1. Pb3Hf2TiO9 (P4/mmm), at 8 GPa: PBE volume per atom 13.2 Å3/atom